Simulation summary

Calculations on solid Cu(C5H2F7N2)2 (C5H2F7N2 has SMILES N=C(C(F)=C([NH-])C(F)(F)F)C(F)(F)F) (molecular crystal, space group P-1, Z = 4 in the primitive cell) with rev-vdW-DF2 (remark: this method missed its lab check on differences between like compounds) yield a ΔZPE of sublimation of -2.4 kJ mol⁻¹.

Calculations on solid B3N9Cl6 (SMILES N#[N+]N1[B-](Cl)(Cl)N([N+]#N)[B-](Cl)(Cl)N([N+]#N)[B-]1(Cl)Cl) (molecular crystal, space group P21/c, 4 formula units per primitive cell) with rev-vdW-DF2 (remark: this method missed its lab check on differences between like compounds) yield a ΔZPE of sublimation of -3.1 kJ mol⁻¹.

With rev-vdW-DF2, we obtain for solid C3H12BN (SMILES [BH3-][NH2+]CCC) (molecular crystal, space group P21/c, Z = 4 in the primitive cell) (remark: this method missed its lab check on differences between like compounds) a ΔZPE of sublimation of -4.1 kJ mol⁻¹.